CdNi4Yb (F-43m), (111)-plane biaxial strain: -2% by DFT (r2SCAN) -> softest optical mode frequency at q = 0 (negative if unstable) 126.4 cm-1
Ag2Cs3Br (P4/mmm) by TASK -> harmonic average of the effective mass of holes over crystal directions 0.387 mₑ
AuBa2Sb (P4/mmm) by PET-OMat-S (machine-learned potential) -> volume per atom 36.3 Å3/atom
Cu3Rh (Pmm2) by PET-MAD-S 1.6 (machine-learned potential) -> softest optical mode frequency at q = 0 (negative if unstable) 107.4 cm-1
PbBa4O5 (I4) by SevenNet-l3i5 (machine-learned potential) (remark: without LO-TO splitting) -> highest Γ-point phonon frequency 367 cm-1
Zn2Ge2P3Sb (C2) by DFT (r2SCAN) (remark: doubtful) -> low-frequency dielectric constant 14.1
W3Mo5 (Cmmm) by EAM (force field) -> volume per atom 15.8 Å3/atom
LuBaO6Cl (P312) by DFT (LDA) (remark: doubtful: it includes the strain energy of another functional's geometry) -> ΔEf -1.69 eV atom⁻¹
Au3AsTe4 (I-42m) by DFT (PBEsol) (remark: without LO-TO splitting) -> highest Γ-point phonon frequency 171 cm-1
GaPtSrBa (R3m) by MACE-MPA-0 (machine-learned potential) -> ΔEf -0.66 eV atom⁻¹
Fr2Cs3RbH6 (Cm) by TASK (remark: doubtful) -> electron band mass 0.49 mₑ
CrWMo2Pt8 (I4/mmm) by DFT (r2SCAN) -> mean density of states in a window of roughly ±0.4 eV centred on EF 0.715 states/eV per atom, spin polarization near EF 6.99 %, maximum zone-centre phonon frequency ω_max of the modelled cell 262.4 cm-1, max. atomic spin moment ms 2.358 μ_B